DFT results

SiH3(NMe2) adsorbed on Ge(100)-(2×1), with one H on each dimer atom, coverage 0.78 per nm², intact
functional: HSE06-D3//r2SCAN+rVV10
remark: not checked against measurements
adsorption energy (negative if bound): -0.50 eV

SiMe3(NHSiMe3) adsorbed on Si(100)-(2×1), with one OH and one H on each dimer, and every OH on the same side of the row, coverage 0.85 per nm², intact
functional: RPBE-D3//r2SCAN+rVV10
remark: not checked against measurements
adsorption energy (negative if bound): -0.84 eV

OH adsorbed on amorphous HfO2 with 6.7 OH per nm², coverage 0.84 per nm², intact
functional: ωB97M-V//r2SCAN+rVV10
remark: not checked against measurements; one small patch, and a learned potential made the glass
adsorption energy (negative if bound): -1.37 eV

BH3 adsorbed on Mo(110)
functional: optB88-vdW//rev-vdW-DF2
remark: the same calculation in rev-vdW-DF2 missed its lab check
adsorption energy (negative if bound): -2.81 eV

acetylacetone (enol) adsorbed on dried amorphous SiO2, with strained, exposed Si and 1.4 free OH per nm², coverage 0.69 per nm², intact
functional: HSE06-D3//r2SCAN+rVV10
remark: the same calculation in r2SCAN+rVV10 missed its lab check; one small patch, and a learned potential made the glass; the surface is metastable, as it has a lower form; at best metastable, as a reacted form is lower in r2SCAN+rVV10
adsorption energy (negative if bound): -1.75 eV

CH3CHCH2 adsorbed on Ir(211) precovered with 3.7 O per nm², 1.09 nm² cell
functional: rev-vdW-DF2
remark: this method missed its lab check on clean surfaces
adsorption energy (negative if bound): -1.31 eV
change in adsorption energy from the clean surface (positive if weaker): 0.69 eV

TiCl4 adsorbed at the a-Al2O3 surface with an F density of 7.2 per nm², coverage 0.90 per nm², intact
functional: rev-vdW-DF2//r2SCAN+rVV10
remark: not checked against measurements; partly dissociated, with a bond stretched by over 18%; one small patch, and a learned potential made the glass; the surface is metastable, as it has a lower form; a bond of the surface opens
adsorption energy (negative if bound): -1.28 eV

Si2H6 adsorbed on bare TiN(100), coverage 0.86 per nm², intact
functional: r2SCAN+rVV10
remark: this method missed its lab check
adsorption energy (negative if bound): -1.11 eV